## Sc4GeP3 [Pm-3m]
r2SCAN results
net moment: 0.00 μB per atom

## Rb2ZrTi2O7 [P2_1/m]
r2SCAN results
energy of formation: -3.06 eV per atom

## NaBiSn3(PO4)6 [R3]
r2SCAN+rVV10 results
volume: 13.2 Å³ per atom

## Na13Nb4O17 [P-1]
r2SCAN results
remark: the magnetic order is undecided
largest atomic moment: 0.84 μB
magnetisation: 0.03 T
lead of parallel spins over the best other order: 0.0 meV per magnetic atom

## Ta5Bi2Te2 [P4/mmm]
a learned potential, on slabs that it relaxed and DFT didn't results
mean surface energy of the equilibrium shape, from slabs that a learned potential relaxed and DFT didn't: 0.57 J/m²
share of the equilibrium shape on its main form of face, from slabs that a learned potential relaxed and DFT didn't: 68 %
flatness of the equilibrium shape, from slabs that a learned potential relaxed and DFT didn't: 4.37
elongation of the equilibrium shape, from slabs that a learned potential relaxed and DFT didn't: 1
sphericity of the equilibrium shape, from slabs that a learned potential relaxed and DFT didn't: 0.65

## La2FeGaO6 [P2_1/c]
HSE06 results
calculated band gap: 3.45 eV

## AcInN2 [Pnma]
r2SCAN results
calculated least direct gap: 0.92 eV

## Hg3Bi4Sb2 [P-1]
r2SCAN+rVV10 results
energy of formation: 0.05 eV per atom

## Si27As4 [I-43m]
r2SCAN results
calculated band gap: 0.74 eV

## IrSi2 [Fm-3m]
r2SCAN results
volume: 15.2 Å³ per atom

## ThHfO4 [I4_1/a]
r2SCAN results
energy of formation: -3.94 eV per atom

## KIn3C2 [Immm]
r2SCAN results
volume: 23.4 Å³ per atom